Calculated properties

Formula, System, Theory, Remark, Phonon frequency (below which 50% of the heat is carried) [THz], Phonon mean free path (below which 50% of the heat is carried) [nm]
zincblende silicon carbide, "point defect Be_C, charge q = 0, 2S = 2, n_def = 1×10²⁰ cm⁻³, T = 300 K, BTE-RTA", HSE06 (partly with r²SCAN force constants) + T-matrix and Boltzmann transport, "the same calculation in r2SCAN missed its lab check; leaves out scattering by the defect's spin or reorientation; may not be converged in the phonon mesh; from a small supercell, whose images affect the defect strongly", 1.9, 2800
cubic diamond (carbon), "point defect Fe_i, charge q = 0, 2S = 2, n_def = 1×10²⁰ cm⁻³, T = 300 K, BTE-RTA", PBEsol (partly with r²SCAN force constants) + T-matrix and Boltzmann transport, "the same calculation in r2SCAN missed its lab check; leaves out scattering by the defect's spin or reorientation; from a small supercell, whose images affect the defect strongly", 3.7, 1800